Computed values

Within r2SCAN molecular dynamics, one impact of a neutral 6.8 eV Xe atom on clean (111)-oriented platinum surface (approach at 30° from perpendicular, extrapolated incoming path passing two first-layer Pt atoms at 0.83 and 1.94 Å, target temperature 0 K, depth increasing inward from the highest host atom) (remark: one trajectory, not a mean) is found to have a kinetic energy of the slab (at 348.4 fs) of 2.17 eV and a kinetic energy of the slab (at 390.4 fs) of 1.98 eV.
Within r2SCAN molecular dynamics, one impact of a neutral 50 eV Ar atom on pristine Si(100) in the p(2×2) asymmetric-dimer structure (perpendicular impact on a slab at 0 K, lateral offsets of 1.79 Å from an uppermost Si and 0.84 Å from Si lying 1.4 Å below the top, depth positive below the highest host atom) (remark: one trajectory, not a mean) is found to have a kinetic energy of the slab (at 27.3 fs) of 6.53 eV, a kinetic energy of the slab (at 74.9 fs) of 20.26 eV, a kinetic energy of the slab (at 207 fs) of 11.38 eV, a kinetic energy of the slab (at 279 fs) of 10.06 eV, a kinetic energy of the slab (at 357 fs) of 11.86 eV and a kinetic energy of the slab (at 399 fs) of 11.34 eV.